First-principles data

| compound | case | theory | remark | result |
|---|---|---|---|---|
| the aqueous cleavage of the Si-O bond of Si(CH2CH2CF3)(OH)2-OSiH3 (a cluster model of a low-k film or a silane's monolayer) by HF2⁻ | 3 further explicit waters, etchant at 1 mol/L, associative path | ωB97M-V/SMD//B3LYP-D4 | this method missed its lab check; the change with temperature is unreliable | Gibbs energy barrier at 80 °C (largest rise from the reactants or any minimum reached first) 63.2 kJ/mol; log10 of the Eyring rate per bond in s⁻¹ (80 °C, 1 mol/L of etchant) 3.5 |
| HF-induced cleavage of the Si-C bond of SiF3-CH2Cl in water (cluster model of an as-deposited or plasma-treated low-k film) | 3 added explicit waters, c(etchant) = 1 mol/L, along the associative path | ωB97M-V/SMD//B3LYP-D4 | this method missed its lab check; the change with temperature is unreliable | Gibbs energy barrier at 80 °C (largest rise from the reactants or any minimum reached first) 135.6 kJ/mol; log10 of the Eyring rate per bond in s⁻¹ (80 °C, 1 mol/L of etchant) -7.2 |
| the aqueous cleavage of the Si-N bond of Si(NH2)2(OH)-NH2 (a cluster model of silicon nitride) by H2PO4⁻ | 3 further explicit waters, etchant at 1 mol/L, associative path | ωB97M-V/SMD//B3LYP-D4 | this method missed its lab check; the change with temperature is unreliable; ωB97M-V's Si-N barriers are far below those from measured etch rates | Gibbs energy barrier at 80 °C (largest rise from the reactants or any minimum reached first) 36.3 kJ/mol; log10 of the Eyring rate per bond in s⁻¹ (80 °C, 1 mol/L of etchant) 7.5; Gibbs energy barrier at 160 °C (largest rise from the reactants or any minimum reached first) 51.6 kJ/mol; log10 of the Eyring rate per bond in s⁻¹ (160 °C, 1 mol/L of etchant) 6.7 |
| breaking of the Si-O bond in SiF3-OAl(OH)3⁻ by OH⁻ in aqueous solution, with the anion as a cluster model of a silicate of Al | 3 added explicit waters, c(etchant) = 1 mol/L, along the associative path | ωB97M-V/SMD//B3LYP-D4 | this method missed its lab check; the change with temperature is unreliable; continuum solvation is poor at so high a charge; the metal has fewer neighbors than in many solids, so may react far more easily than its film; the metal may hold too few waters; forms with a further bridge, which can be much lower, were left out | Gibbs energy barrier at 80 °C (largest rise from the reactants or any minimum reached first) 67.6 kJ/mol; log10 of the Eyring rate per bond in s⁻¹ (80 °C, 1 mol/L of etchant) 2.9 |
| aqueous cleavage of the P-O bond of PO(OH)2-OPO(OH)2 (a cluster model of phosphosilicate glass) by F⁻ | 3 added explicit waters, c(etchant) = 1 mol/L, along the associative path | ωB97M-V/SMD//B3LYP-D4 | this method missed its lab check; the change with temperature is unreliable | Gibbs energy barrier at 80 °C (largest rise from the reactants or any minimum reached first) 88.3 kJ/mol; log10 of the Eyring rate per bond in s⁻¹ (80 °C, 1 mol/L of etchant) -0.2 |
| aqueous oxidation of the Ge-Ge bond of Ge(OGeH3)3-GeH3 (a cluster model of germanium under its native oxide) by H2O2 | reactants plus 3 explicit H2O, etchant conc. 1 M, multistep oxidative route | ωB97M-V/SMD//B3LYP-D4 | this method missed its lab check; the change with temperature is unreliable; ωB97M-V's barriers for Ge and SiGe are far above those from measured etch rates | Gibbs energy barrier at 80 °C (largest rise from the reactants or any minimum reached first) 134.4 kJ/mol; log10 of the Eyring rate per bond in s⁻¹ (80 °C, 1 mol/L of etchant) -7.0 |
| the aqueous oxidation of the Ge-Ge bond of GeH2(OH)-GeH3 (a cluster model of germanium) by H2O2 with F⁻ | 3 further explicit waters, etchant at 1 mol/L, its parts already together, one-step oxidation | ωB97M-V/SMD//B3LYP-D4 | this method missed its lab check; the change with temperature is unreliable; ωB97M-V's barriers for Ge and SiGe are far above those from measured etch rates | Gibbs energy barrier at 80 °C (largest rise from the reactants or any minimum reached first) 142.8 kJ/mol; log10 of the Eyring rate per bond in s⁻¹ (80 °C, 1 mol/L of preassociated etchant) -8.3 |
| aqueous cleavage of the Si-O bond of SiH(SiH3)2-OH (a cluster model of silicon) by acid hydrolysis with H3O⁺ | 3 added explicit waters, c(etchant) = 1 mol/L, along the associative path | ωB97M-V/SMD//B3LYP-D4 | this method missed its lab check; the change with temperature is unreliable; probably too high, as the hydronium must stay beside the bond | Gibbs energy barrier at 80 °C (largest rise from the reactants or any minimum reached first) 63.8 kJ/mol; log10 of the Eyring rate per bond in s⁻¹ (80 °C, 1 mol/L of etchant) 3.4; Gibbs energy barrier at 160 °C (largest rise from the reactants or any minimum reached first) 78.5 kJ/mol; log10 of the Eyring rate per bond in s⁻¹ (160 °C, 1 mol/L of etchant) 3.5 |
| HF2⁻-induced cleavage of the Si-C bond of SiF3-C2H5 in water (cluster model of an as-deposited or plasma-treated low-k film) | 3 added explicit waters, c(etchant) = 1 mol/L, along the associative path | ωB97M-V/SMD//B3LYP-D4 | this method missed its lab check; the change with temperature is unreliable | Gibbs energy barrier at 80 °C (largest rise from the reactants or any minimum reached first) 121.4 kJ/mol; log10 of the Eyring rate per bond in s⁻¹ (80 °C, 1 mol/L of etchant) -5.1 |
| aqueous Si-O scission with the HF/H3O⁺ pair as the etchant (Si(GeH3)3-OH cluster for SiGe) | 3 additional explicit water molecules, 1 M preassociated etchant, associative pathway | ωB97M-V/SMD//B3LYP-D4 | this method missed its lab check; the change with temperature is unreliable; rough, as its top isn't a saddle | Gibbs energy barrier at 80 °C (largest rise from the reactants or any minimum reached first) 48.1 kJ/mol; log10 of the Eyring rate per bond in s⁻¹ (80 °C, 1 mol/L of preassociated etchant) 5.8 |
| H2O2-mediated scission of Ge-O in Ge(OH)3-OH, in water, with H2O2 keeping its O-O bond | 3 added explicit waters, c(etchant) = 1 mol/L, along the associative path | ωB97M-V/SMD//B3LYP-D4 | this method missed its lab check; the change with temperature is unreliable | Gibbs energy barrier at 80 °C (largest rise from the reactants or any minimum reached first) 67.4 kJ/mol; log10 of the Eyring rate per bond in s⁻¹ (80 °C, 1 mol/L of etchant) 2.9 |
| cleavage of Si(SiH3)F2-H at the Si-H bond by HF2⁻ in the presence of NH4⁺ in aqueous solution, as a model of silicon | 3 additional explicit water molecules, 1 M preassociated etchant, associative pathway | ωB97M-V/SMD//B3LYP-D4 | this method missed its lab check; the change with temperature is unreliable | Gibbs energy barrier at 80 °C (largest rise from the reactants or any minimum reached first) 42.8 kJ/mol; log10 of the Eyring rate per bond in s⁻¹ (80 °C, 1 mol/L of preassociated etchant) 6.5 |
| the aqueous cleavage of the Si-O bond of Si(OH)3-OH by acid hydrolysis with H3O⁺ | 6 further explicit waters, etchant at 1 mol/L, associative path | ωB97M-V/SMD//B3LYP-D4 | this method missed its lab check; the change with temperature is unreliable; probably too high, as the hydronium must stay beside the bond | Gibbs energy barrier at 80 °C (largest rise from the reactants or any minimum reached first) 72.6 kJ/mol; log10 of the Eyring rate per bond in s⁻¹ (80 °C, 1 mol/L of etchant) 2.1; Gibbs energy barrier at 160 °C (largest rise from the reactants or any minimum reached first) 89.3 kJ/mol; log10 of the Eyring rate per bond in s⁻¹ (160 °C, 1 mol/L of etchant) 2.2 |
| Si–O bond cleavage in Si(OH)2F-OSiH3 (a cluster model of SiO2) by HF in aqueous solution | 4 added explicit waters, c(etchant) = 1 mol/L, along the associative path | ωB97M-V/SMD//B3LYP-D4 | this method missed its lab check; the change with temperature is unreliable | Gibbs energy barrier at 80 °C (largest rise from the reactants or any minimum reached first) 50.5 kJ/mol; log10 of the Eyring rate per bond in s⁻¹ (80 °C, 1 mol/L of etchant) 5.4 |
| aqueous cleavage of the Si-O bond of Si(OH)3-OC(O)CH3 (a cluster model of deposited SiO2) by water (helped by H3PO4) | 3 added explicit waters, c(etchant) = 1 mol/L, along the associative path | ωB97M-V/SMD//B3LYP-D4 | this method missed its lab check; the change with temperature is unreliable | Gibbs energy barrier at 80 °C (largest rise from the reactants or any minimum reached first) 64.3 kJ/mol; log10 of the Eyring rate per bond in s⁻¹ (80 °C, 1 mol/L of etchant) 3.4; Gibbs energy barrier at 160 °C (largest rise from the reactants or any minimum reached first) 82.8 kJ/mol; log10 of the Eyring rate per bond in s⁻¹ (160 °C, 1 mol/L of etchant) 3.0 |
| the aqueous cleavage of the Si-N bond of Si(SiH3)3-NHSiH3 (a cluster model of silicon-rich nitride) by F⁻ | 3 further explicit waters, etchant at 1 mol/L, associative path | ωB97M-V/SMD//B3LYP-D4 | this method missed its lab check; the change with temperature is unreliable; the vibrations don't confirm a saddle; ωB97M-V's Si-N barriers are far below those from measured etch rates | Gibbs energy barrier at 80 °C (largest rise from the reactants or any minimum reached first) 85.3 kJ/mol; log10 of the Eyring rate per bond in s⁻¹ (80 °C, 1 mol/L of etchant) 0.3 |
| Ta-O bond breaking by F⁻(aq) in Ta2O5 modeled as a TaO(OH)2-OTaO(OH)2 cluster | no additional explicit H2O molecules, 1 mol/L etchant, path in which the incoming group first binds to the metal | ωB97M-V/SMD//B3LYP-D4 | this method missed its lab check; the change with temperature is unreliable; the metal has fewer neighbors than in many solids, so may react far more easily than its film; the metal may hold too few waters; with so few waters the barrier may be far off; ωB97M-V's barriers on metals are below measured ones; forms with a further bridge, which can be much lower, were left out | Gibbs energy barrier at 80 °C (largest rise from the reactants or any minimum reached first) 83.8 kJ/mol; log10 of the Eyring rate per bond in s⁻¹ (80 °C, 1 mol/L of etchant) 0.5 |
| aqueous Al–N oxidation reaction between H2O2 and the AlCl2(H2O)–NH2 molecular cluster model of AlN | reactants plus 3 explicit H2O, etchant conc. 1 M, multistep oxidative route | ωB97M-V/SMD//B3LYP-D4 | this method missed its lab check; the change with temperature is unreliable; B3LYP-D4 and ωB97M-V disagree, so the saddle may be misplaced; probably too high, as this functional overestimates saddles with a long O-O bond; the metal has fewer neighbors than in many solids, so may react far more easily than its film; the metal may hold too few waters; ωB97M-V's barriers on metals are below measured ones | Gibbs energy barrier at 80 °C (largest rise from the reactants or any minimum reached first) 170.1 kJ/mol; log10 of the Eyring rate per bond in s⁻¹ (80 °C, 1 mol/L of etchant) -12.3 |
| Sc–O bond cleavage in Sc(OH)F(H2O)-OSc(OH)2(H2O) (a cluster model of Sc2O3) by HF in aqueous solution | 3 additional explicit H₂O, etchant at 1 mol L⁻¹, path starting with binding of the new group at the metal center | ωB97M-V/SMD//B3LYP-D4 | this method missed its lab check; the change with temperature is unreliable; the metal has fewer neighbors than in many solids, so may react far more easily than its film; the metal may hold too few waters; ωB97M-V's barriers on metals are below measured ones; forms with a further bridge, which can be much lower, were left out | Gibbs energy barrier at 80 °C (largest rise from the reactants or any minimum reached first) 52.3 kJ/mol; log10 of the Eyring rate per bond in s⁻¹ (80 °C, 1 mol/L of etchant) 5.1 |
| solution-phase Si-Si bond oxidation of SiF3-SiH2OH (Si cluster model, oxidizer: H2O2, solvent: water) | reactants plus 3 explicit H2O, etchant conc. 1 M, multistep oxidative route | ωB97M-V/SMD//B3LYP-D4 | this method missed its lab check; the change with temperature is unreliable | Gibbs energy barrier at 80 °C (largest rise from the reactants or any minimum reached first) 62.3 kJ/mol; log10 of the Eyring rate per bond in s⁻¹ (80 °C, 1 mol/L of etchant) 3.7 |